Simulation summary

At the r²SCAN+rVV10 level, a sheet of CrSb3S8 [R-3m] (2 layers) shows an electron work function of 5.51 eV.

According to MS-PBEl, a (101)-oriented film of RuW4V5 (approximately 9 Å thick, {510} in cubic notation, with tantalum replacing the outermost vanadium) has an electron work function of 3.73 eV.

At the HSE06 level, NiTi4Ge3(1 0 0) [I4/mcm, no. 140] (slab thickness = 9.7 Å) (remark: doubtful) shows an electron work function of 3.84 eV.

According to BEEF-vdW, cobalt monogermanide(1 0 0) [Pnma, no. 62] (slab thickness = 5.4 Å) has an electron work function of 4.89 eV.

According to BEEF-vdW, Ga4Rh5Fe(1 1 0) [P4/mmm, no. 123] (slab thickness = 8.4 Å) has an electron work function of 4.97 eV.

According to r2SCAN, CoMn2Sb(1 1 0) [F-43m, no. 216] (slab thickness = 8.3 Å) (remark: doubtful) has an electron work function of 4.46 eV.

According to r2SCAN, a (001) film of VMo (about 12 Å thick ({100} on the underlying cubic axes), with Cr for the outermost Mo) (remark: doubtful) has an electron work function of 3.66 eV.

According to r2SCAN, a (110)-oriented film of Cu2PdPt (≈8 Å thick, Cu → Au substitution at the outermost Cu sites) has an electron work function of 5.41 eV.

According to r²SCAN+SOC, the (010) surface of PtPd4Bi [C2/m] (8.5 Å film) has an electron work function of 4.70 eV.

At the HSE06 level, NiCo2TaSi5(11-20) [P3m1, no. 156] (slab thickness = 5.7 Å) shows an electron work function of 4.81 eV.

According to optB88-vdW, the (100) surface of Hf2ZrCN2 [Immm] (9.7 Å film) has an electron work function of 3.42 eV.

At the TM level, the (100) surface of TiPdAu2 [Pmmn] (9.4 Å film) shows an electron work function of 4.87 eV.

At the HSE06 level, Sc2SiTe(10-10) [R-3m, no. 166] (slab thickness = 3.4 Å) shows an electron work function of 4.19 eV.

At the LDA level, Pt8Fe2Mn(1 0 0) [C2/m, no. 12] (slab thickness = 13.3 Å) shows an electron work function of 4.79 eV.

According to PBEsol, a (110)-oriented film of InPtY2 (around 10 Å in thickness, indices relative to the ordered structure's axes, outermost In exchanged for Cd) has an electron work function of 3.36 eV.

According to PBEsol, Pt2LaGe(1 1 0) [Pnma, no. 62] (slab thickness = 7.7 Å) has an electron work function of 3.79 eV.